First-principles data

[r2SCAN] tetragonal Pt3IrY2Ge4 (P-4m2): field gradient Vzz (Ir) = -12.4 ×10²¹ V/m², field gradient's asymmetry (Ir) = 0.00, quadrupole coupling size (Ir) = 246 MHz, highest NQR line (Ir) = 123 MHz
[r2SCAN with HSE06 band edges] Mg4Nb2O9 (P-3c1), Nb on Mg's site, site 4d at 1/3 2/3 0.31: zero phonon line (hole capture at charge +2) = 3.50 eV, relaxation energy (hole capture at charge +2) = 1.17 eV, mean phonon energy (hole capture at charge +2) = 71 meV, lower bound on the Huang Rhys factor (hole capture at charge +2) = 16.5, classical barrier to nonradiative capture (hole capture at charge +2) = 1.16 eV, emission peak if radiative (hole capture at charge +2) = 2.33 eV
[r2SCAN+rVV10 with HSE06 band edges] orthorhombic Ba2OSe (Pmn21), O vacancy (V_O), defect formation energy minimized over growth conditions (remark: further charges may be stable): formation energy with Fermi level in mid gap = -0.77 eV
[r2SCAN] orthorhombic AuRhFe (Cmcm), 197Au Mössbauer spectrum: quadrupole splitting (Au) = 0.67 mm/s, field gradient Vzz (Au) = 5.90 ×10²¹ V/m², field gradient's asymmetry (Au) = 0.69